{"formula": "Ta₂TiC₃ (tantalum titanium carbide)", "sg": "P3̄m1", "case": "neutral C-site vacancy (site 3 of 4), 48-site supercell", "xc": "DFT (r2SCAN)", "mean outward shift of the defect site's first shell of neighbours [Å]": 0.096, "largest shift of a host atom [Å]": 0.096}
{"formula": "Sr₂CaO₃ (strontium calcium oxide)", "sg": "P3̄m1", "case": "Rb-for-Sr substitution, substitution level 1/8", "xc": "MS-PBEl", "net spin moment of the cell [μB]": 0.999, "largest spin moment on one atom [μB]": 0.117}
{"formula": "Pb₅Sn₃S₈ (lead tin sulfide)", "sg": "Pmm2", "xc": "DFT (r2SCAN)", "energy of formation [eV/atom]": -0.56}
{"formula": "Ta3Nb3AsP5", "sg": "Cm", "case": "neutral Ta vacancy (site 1 of 3), 36-atom cell", "xc": "hybrid DFT (HSE06)", "remark": "doubtful: a hybrid seldom loses a moment, so this one has probably kept a false state from its start", "computed gap between filled and empty levels [eV]": 0.000, "net spin moment of the cell [μB]": 0.000, "largest spin moment on one atom [μB]": 0.001}